Computed values

[hybrid DFT (HSE06)] Sr5Ca3Mn4Fe4O24 (space group Cm): size of the largest magnetic moment inside any iron atomic sphere = 3.60 μB, size of the largest magnetic moment inside any manganese atomic sphere = 2.77 μB